Calculated properties

* ZrFe2Si2 [I4/mmm]: PBE energy of formation -0.66 eV/atom
* NaAcTc2O6 [Pmma]: r2SCAN+rVV10 density 7.31 g/cm³, energy above competing phases 6 meV/atom, cohesive energy 5.88 eV/atom
* monoclinic CsLiPtSe3 [P2_1/m, No. 11], start: r²SCAN: GW (G0W0@r2SCAN) calculated band gap 1.50 eV
* tetragonal LaCo9Si4 [I4/mcm, No. 140]: r²SCAN (remark: the magnetic order is undecided) net moment 0.72 μB/atom